Computed values

compound & symmetry & method & remark & energy of formation [eV/atom] \\
\hline
Au2Rh4Sc2B & I4/mmm & MACE-MPA-0 (machine-learned potential) & - & -0.69 \\
K2ZrCl4Br2 & I4/m & DFT-PBEsol & - & -1.91 \\
CdInAsTe & R3m & SG4 & - & -0.20 \\
Fe2AgSbTe4 & I-42m & SevenNet-l3i5 (machine-learned potential) & not the ground state; doubtful: it relaxed to a cell whose proportions differ from the given one's by over 8% & 0.09 \\
CrWZrC & P-6m2 & SevenNet-l3i5 (machine-learned potential) & - & -0.07 \\
Sn4CuAuPd2 & P-3m1 & PET-OMat-S (machine-learned potential) & - & -0.31 \\
Al7InN2Sb6 & Pmm2 & DFT-r2SCAN & doubtful: it relaxed to a cell whose proportions differ from the given one's by over 8% & -0.12 \\
InB6Sb7 & R3 & DFT-PBEsol & - & 0.41 \\